First-principles data

Compound	Space group	Case	Method	Remark	Change in the rigid work of separation per Pd atom (from the pure crystal's) [eV]	Peak traction (in rigid separation, estimated at r2SCAN's peak opening) [GPa]	Relative change in the peak traction (from the pure crystal's, estimated at r2SCAN's peak opening) [%]
tetragonal molybdenum disilicide (MoSi2)	I4/mmm	cleavage along a (001) plane doped with Pd at Mo sites, C11b, Pd areal density 2.44 atoms/nm², i.e. 1 per 4 primitive cells of the cleavage plane, no net charge, cleavage between layers separated by 1.33 Å, symmetric Si termination	RPBE on rescaled r2SCAN geometries	not checked against measurements	-1.73	28.5	-11.4